Formula; Symmetry; Case; Functional; Remark; Result
amorphous indium-gallium oxide (2:1 In:Ga); -; "O atom (bonded to 1 In and 2 Ga; to 2 In and 1 Ga without the defect; 2.70 Å from the defect) at interstitial H (charge -1; as a hydroxyl; nearest metals In at 2.6 Å, In at 2.6 Å, Ga at 2.8 Å, Ga at 2.9 Å and In at 2.9 Å)"; HSE06 on r2SCAN geometries; "such values missed their lab check; a learned potential made the glass; it may ionize in a larger cell; metals trap two of the electrons, and in HSE06 such forms are almost never as stable as charge +1; includes a lasting rearrangement of the glass"; NQCC C_Q for ¹⁷O 6.88 MHz
monoclinic HfO2; P21/c; Al on Hf's site next to Ca on Hf's site, charge -3, atom: O with 1 Al at 1.82 Å, 1 Hf at 2.01 Å and 1 Ca at 2.31 Å, 1.8 Å from the defect; r²SCAN; -; "ground-state Bader charge of O -1.44 e; change in O Bader charge relative to the perfect crystal -0.15 e"
α-cristobalite SiO2(101) with 4.9 single silanols per nm²; -; band of the skeletal bend at C bonded to three C and Hf (3 modes per cell) at the reacting site after the step O-H* + Hf(MeCp)2Me(OMe) → O-Hf(MeCp)2(OMe)* + CH4, 1.6 nm² cell; rev-vdW-DF2; "such values missed their lab check in r2SCAN+rVV10; the product may have lower forms"; intensity-weighted centroid of the harmonic frequencies 611 cm-1
hydroxyl-terminated α-Al2O3(0001) at a bridging OH coverage of 15.3 nm⁻²; -; "surface O atom (bonded to 2 Al, and to Sb of the adsorbate; accepting an H bond from O; 0.1 Å above the adsorbate-free surface's top heavy atom) beside the adsorbed product of the step O-H* + Sb(NMe2)3 → O-Sb(NMe2)2* + HNMe2, coverage 0.73 per nm²"; PBEsol ΔSCF on r2SCAN+rVV10 geometries; "its lab check passed, but had no case like this; the product may have lower forms; less sure, as electrons probably drifted into a level that the hole pulls down"; "O 1s core ionization energy (relative to the vacuum level of the surface with no adsorbate, calibrated using one experimental peak) 534.55 eV; O 1s relative binding energy (substrate line set to zero) 0.21 eV"
fluorinated anatase TiO2(101), with 5.2 terminal F and 5.2 bridging F per nm², after adsorbing 0.9 HF per nm²; -; 1.16 nm² cell; HSE06//r2SCAN+rVV10; -; "HOMO level of the slab's upper half relative to vacuum -10.44 eV; LUMO energy of the top half of the slab with respect to the vacuum level -6.45 eV"
germanium; -; O–vacancy defect pair (O_i–V_Ge), net spin 1 μB at charge -1 and 0 μB at charge -2; r²SCAN; such values missed their lab check; "energy released on relaxing charge state -1 from the equilibrium geometry of charge state -2 to its own 0.11 eV; Huang-Rhys parameter for charge state -1, from the relaxed geometry of charge state -2 8.9; effective phonon energy ħΩ in charge state -1, along the -1/-2 configuration coordinate 12 meV; energy released on relaxing charge state -2 from the equilibrium geometry of charge state -1 to its own 0.10 eV; Huang-Rhys parameter for charge state -2, from the relaxed geometry of charge state -1 9.3; effective phonon energy ħΩ in charge state -2, along the -1/-2 configuration coordinate 11 meV"
O at an interstitial site in amorphous In-Ga oxide (In:Ga = 1:5 at. ratio); -; at a site where it rests at charge 0 as a peroxide ion, with O bonded to Ga at 1.87 Å, Ga at 2.12 Å, and O bonded to Ga at 1.89 Å, Fermi level at the conduction band minimum, against ½O2; HSE06 (relaxed in HSE06); "a learned potential made the glass; not checked against measurements, and a related check on crystals missed; one site in one model; includes a lasting rearrangement of the glass"; "E_f (q = -1) -0.10 eV; E_f (q = -2) -2.00 eV"
short-circuited CoSi2/o-Hf0.5Zr0.5O2/CoSi2 heterostructure (polar Pca2_1 phase, Si-terminated electrodes, all layers (001)-oriented); -; 8 cation planes thick, ordered alloy, fluorite-type CoSi2 strained to fit the film, abrupt single-domain model, polarization counted from cubic fluorite, with 1/2 F added for each outermost cation at its top interface; PBEsol with a finer k-mesh on r2SCAN+rVV10 geometries; "not checked against measurements; the electrode is strained by up to 5.1%; an electrode reconstructed"; areal energy difference ΔE/A (polarised up minus polarised down) 0.48 J/m^2
4H-SiC; P63mc; P on C's site next to a vacancy of C, on the quasi-cubic site of C and the quasi-cubic site of C, net spin 0 μB at charge +3 and 1 μB at charge +2; r²SCAN; the pair isn't bound at some charges; "ΔQ (+3/+2) 1.58 amu^½ Å; maximum atomic displacement between charge states +3 and +2 0.19 Å"
dangling bond on an N atom bonded to three Ga, near the Al2SiO5–GaN(0001) interface; -; 1.1 Å into the GaN from interface 2, the N face, (000-1), of GaN against Al2SiO5, total charge +1, reaction: among the atoms of N-H + H on an anion, a step that breaks N-H and O-H and forms N-H and O-H; HISS; "one path at one site in one model; not checked against measurements"; final-state energy EFS measured from the separated neutral dangling bond, gas-phase H2 and hole at the top of the GaN valence band -4.70 eV
tetragonal rutile stannic oxide; -; In–Al defect pair (In_Sn–Al_Sn), in its lowest form at each charge; r²SCAN; not checked against measurements; "relaxation volume ΔV_rel of the -1 charge state, Fermi energy at the valence band edge -3.3 Å3; V_rel (q = -1, EF = CBM) -11.8 Å3"
a-Ta2O5 (4.7 OH/nm²); -; C atom (bonded to 2 C and N) of intact adsorbed aniline, coverage 0.79 per nm²; r2SCAN ΔSCF on r2SCAN+rVV10 geometries; "its lab check passed, but had no case like this; one small patch, and a learned potential made the glass; the surface is metastable, as it has a lower form"; C 1s core ionization energy (relative to the vacuum level of the surface with no adsorbate, calibrated using one experimental peak) 290.70 eV
otherwise adsorbate-free GaSb(110) surface; -; "reaction PH2* → PH* + H* (decomposition of an adsorbed fragment; the group's H moves to a surface Sb atom that is three or more bonds from its site, and its P atom bonds to a surface Ga atom that is two bonds from its site) at two bonded surface atoms (Ga-PH2 and Sb-H), 1.58 nm² cell"; HSE06-D3(BJ)//r2SCAN+rVV10; "r2SCAN+rVV10 missed its lab check on barriers; the surface rearranged as it relaxed"; "forward reaction barrier, Ea,fwd 1.81 eV; reverse barrier 0.18 eV"
Pca2_1 ZrO2 (010) slab in vacuum (4 cation layers); -; polar axis c, bare; LDA on r2SCAN+rVV10 geometries; "not checked against measurements; it may have no barrier to the lower form; only metastable"; "surface formation energy (mean of both faces) 1.91 J/m^2; total energy relative to the bulk m-phase (P21/c) 839.2 meV per cation; absolute vacuum-level difference between the two surfaces 0.00 eV"
zinc(II) oxide; -; vacancy–Li defect pair (V_Zn–Li_Zn), charge -1, spin 1, about C1 symmetry, nucleus: O with 3 Zn at 2.00 to 2.02 Å, 3.68 Å from the atom with the most spin; HSE; -; "principal component of A(¹⁷O) with the smallest absolute value 35.5 MHz; principal component of A(¹⁷O) with the second-largest magnitude 35.6 MHz; ¹⁷O HFC principal value Aii (greatest in magnitude) -154 MHz; core correction A1c to the ¹⁷O Fermi-contact hyperfine coupling 54.4 MHz"
AlN(10-10) surface with each top-layer Al capped by one OH and each top-layer N by one H; -; "band of the Al-O stretch of OH bonded to Al (mixed with the bend of OH bonded to Al; motion of the slab's own bonds; 4 modes per cell) at the reacting site before the step O-H* + MoO2Cl2 → O-MoO2Cl* + HCl, 0.9 nm² cell"; GGA-PBEsol; -; intensity-weighted centroid of the harmonic frequencies 764 cm-1